Calculated properties

[a learned potential, on a structure that the potential relaxed and DFT didn't] LaYVO5 (No. 11): volume of the MLFF-optimized structure without DFT optimization = 14.05 Å^3/atom, MLFF formation energy E_form of the MLFF-optimised structure without DFT re-optimisation = -3.445 eV/atom, ΔE_MLIP vs. competing phases (MLIP-relaxed, not DFT-relaxed) = 37 meV atom⁻¹
[DFT-r2SCAN] KZr14S12 (No. 65), He interstitial: binding energy E_b of one inserted He atom = -0.06 eV, volume occupied by a single inserted He atom = 2.2 Å3, change in the cell's net magnetic moment due to a single helium interstitial = 0.00 μB
[DFT-r2SCAN] Lu2Sc4ReN8 (C2/m): incompressibility = 191 GPa
[r²SCANh] AgHg2BSe4 (No. 82): calculated smallest valence-to-conduction band separation at the same k-point = 0.62 eV, mass density = 7.23 g/cm³, energy relative to the most stable decomposition products = 41 meV atom⁻¹
[evGW0 from r²SCAN] Li2HgSn2F12 (No. 149): evGW0 direct band gap = 7.56 eV
[DFT-HSE06] CdSiN2 (I-42d): calculated smallest valence-to-conduction band separation at the same k-point = 3.60 eV, calculated band-gap energy (incl. SOC) = 3.01 eV
[r²SCAN+U+rVV10] CuReO4 (No. 82): enthalpy of formation = -1.43 eV/atom
[DFT-r2SCAN] Ca3Pt2 (R-3): shear modulus of elasticity = 24 GPa, elastic modulus (E) = 62 GPa
[DFT-r2SCAN] LiRh2O4 (No. 31): shear modulus of elasticity = 69 GPa, elastic modulus (E) = 182 GPa
[DFT-r2SCAN] CuSeO4 (P-1): shear modulus of elasticity = 25 GPa, elastic modulus (E) = 62 GPa
[DFT-r2SCAN] Zn3CoSe4(110) surface (No. 121): γ_surf = 0.49 J m-2
[DFT-r2SCAN] Co2GeAs3 (Pm): enthalpy of formation = -0.20 eV/atom
[r²SCANh] Y11Ga20AsO48 (No. 1): total magnetic moment per atom = 0.00 μ_B/atom
[DFT-HSE06] Li2VO3(OH) (No. 4): calculated smallest valence-to-conduction band separation at the same k-point = 4.66 eV
[a fit to the RPA's screening (on r²SCAN's bands)] SrLaAlTiO6 (No. 216): screening wavenumber = 1.48 Å⁻¹
[DFT-r2SCAN] Zr3Ti2Ge3 (P63/mcm): shear modulus of elasticity = 86 GPa, elastic modulus (E) = 213 GPa